Calculated properties

* ScY2Al2N5 [R3m]: MS2 enthalpy of formation -1.36 eV atom⁻¹
* thallium silver aluminum hydride (Tl4AgAlH8) [Cmmm]: PBE enthalpy of formation 0.37 eV atom⁻¹
* LiCaSn intermetallic [P-6m2]: AM05 enthalpy of formation -0.55 eV atom⁻¹
* Sr2NiTeO6 [P4/mbm]: r²SCAN (remark: doubtful: it includes the strain energy of another functional's geometry) enthalpy of formation -1.98 eV atom⁻¹
* lead zirconium titanium oxide (Pb3ZrTi2O9) [P-3m1]: MACE-MPA-0 (machine-learned potential) enthalpy of formation -2.48 eV atom⁻¹
* ordered Cd0.2Hg0.8Se [I-4m2]: PBE+D3(BJ) enthalpy of formation -0.30 eV atom⁻¹
* fluorite hafnium dihydride [Fm-3m]: PBEsol enthalpy of formation -0.58 eV atom⁻¹ [lab value: HfH2 (I4/mmm): formation enthalpy = -132.7 kJ/mol]
* Sc2ZrO5 [Cmc21]: MACE-MPA-0 (machine-learned potential) enthalpy of formation -3.64 eV atom⁻¹
* ordered W0.5Mo0.5Se0.5S0.5Te [P3m1]: rev-vdW-DF2 enthalpy of formation -0.43 eV atom⁻¹
* ordered InP0.2Sb0.8 [R3m]: PET-OMAD-S (machine-learned potential) enthalpy of formation -0.07 eV atom⁻¹
* Hf2Pt2SSe7 [P3m1]: LDA (remark: doubtful: it includes the strain energy of another functional's geometry) enthalpy of formation -0.89 eV atom⁻¹
* AlB2N2P [Cm]: rVV10 enthalpy of formation -0.61 eV atom⁻¹